{"formula": "rock-salt ScBi", "sg": "Fm-3m", "case": "uniaxial strain ε = +1% along [111]", "measured": "unstrained ScBi (NaCl type, Fm-3m): a = 5.95 Å", "xc": "DFT (PBEsol)", "lattice constant a [Å]": 5.947, "density [g/cm³]": 8.020, "mean distance to the nearest neighbour [Å]": 2.974, "shortest distance from Bi to its first shell of neighbours [Å]": 2.974, "longest distance from Bi to its first shell of neighbours [Å]": 2.974, "mean transverse strain [%]": -0.340}
{"formula": "VTeSe", "case": "sheet", "xc": "MACE-MPA-0 (machine-learned potential)", "lowest optical phonon at the zone centre (negative if imaginary) [cm⁻¹]": 95.45}
{"formula": "CoNiCuAl", "sg": "F-43m", "xc": "MACE-MPA-0 (machine-learned potential)", "remark": "not the ground state", "volume [Å³/atom]": 11.6}
{"formula": "Hf2ZrS3Se3", "sg": "P3m1", "case": "-0.75% (0001) biaxial strain", "xc": "r²SCAN+D3(BJ)", "calculated band gap [eV]": 0.40}
{"formula": "ordered Sc0.75In0.25N", "sg": "C2/m", "xc": "PBE+D2", "calculated band gap [eV]": 1.01}
{"formula": "gallium arsenide (GaAs)", "sg": "P6_3/mmc", "case": "at 8 GPa", "xc": "DFT (PBE)", "density of states at the Fermi level [states/eV per atom]": 0.383}
{"formula": "lithium iron cobalt oxide (Li4Fe3CoO8)", "sg": "C2/m", "xc": "PBE+U", "volume [Å³/atom]": 9.1}
{"formula": "titanium niobium vanadium nitride (Ti2Nb3VN6)", "sg": "Cm", "case": "-2% (001) biaxial strain", "xc": "DFT (PBE)", "volume [Å³/atom]": 9.9}